First-principles data

Task: estimate the r2SCAN+rVV10 result for Na2AgBi (P4/mmm).
Answer: lowest plasma energy ħω_p over all polarisations 3.48 eV, flat-surface absorptance averaged over the solar spectrum 26 %, quasi-static Q_LSPR (−ε1/ε2) at 633 nm 0.88, reflectance at 633 nm 72 %, light transmittance τv of a layer of thickness 10 nm under daylight illumination 34 % and difference in reflectivity between polarization directions at a wavelength of 633 nm 43 points

Q: What does r2SCAN+rVV10 give for tetragonal AlReO2F4 (P4/mmm)?
A: The lowest plasma energy ħω_p over all polarisations is 0.06 eV, the flat-surface absorptance averaged over the solar spectrum is 38 %, the quasi-static Q_LSPR (−ε1/ε2) at 633 nm is 9.16, the reflectance at 633 nm is 64 %, the light transmittance τv of a layer of thickness 10 nm under daylight illumination is 95 % and the difference in reflectivity between polarization directions at a wavelength of 633 nm is 89 points.

Q: What does r2SCAN+rVV10 give for NaLi4Sb4 (Immm)?
A: The lowest plasma energy ħω_p over all polarisations is 3.09 eV, the flat-surface absorptance averaged over the solar spectrum is 37 %, the quasi-static Q_LSPR (−ε1/ε2) at 555 nm is 0.91, the reflectance at 555 nm is 58 %, the light transmittance τv of a layer of thickness 10 nm under daylight illumination is 41 % and the difference in reflectivity between polarization directions at a wavelength of 555 nm is 81 points.

Task: estimate the r2SCAN+rVV10 result for NaCl-type LuTe.
Answer: lowest plasma energy ħω_p over all polarisations 6.21 eV, flat-surface absorptance averaged over the solar spectrum 40 %, quasi-static Q_LSPR (−ε1/ε2) at 532 nm 0.33, reflectance at 532 nm 37 % and light transmittance τv of a layer of thickness 10 nm under daylight illumination 63 %